Calculated properties

crystal; case; method; remark; principal ¹¹B hyperfine value (smallest in size) [MHz]; principal ¹¹B hyperfine value (middle in size) [MHz]; principal ¹¹B hyperfine value (largest in size) [MHz]; core-polarization part of the isotropic ¹¹B hyperfine coupling [MHz]
h-BN; boron-site magnesium complexed with nitrogen-site oxygen (Mg_B–O_N), at the measured lattice, charge -1, spin 1/2, about Cs symmetry, nucleus: B with 3 N at 1.48 to 1.51 Å, with the most spin; HSE06 hybrid DFT; in a test radical the isotropic part was over 25% off the all-electron value; 53.4; 53.6; 132; -33.2